binding of C2O4²⁻ to [Ru(C2O4)(H2O)4] in water to give [Ru(C2O4)2(H2O)2]²⁻ and 2 H2O, ligand, in any protonation state: oxalate | DLPNO-CCSD(T)/CBS//B3LYP-D4 plus ωB97M-V/SMD solvation with no outer waters (remark: the same calculation in ωB97M-V/SMD missed its lab check; the method's mean absolute error on like measurements is 9.5 log units) | decadic logarithm of the complexation constant at 25 °C: 12.2
the aqueous equilibrium [Zn(H2O)6]²⁺ + C7H3NO4²⁻ ⇌ [Zn(C7H3NO4)(H2O)4] + 2 H2O, ligand, in any protonation state: dipicolinate | PBE0-D3(BJ)/SMD//B3LYP-D4 with no outer waters (remark: the same calculation in ωB97M-V/SMD missed its lab check; the method's mean absolute error on like measurements is 10.0 log units) | decadic logarithm of the complexation constant at 25 °C: 15.9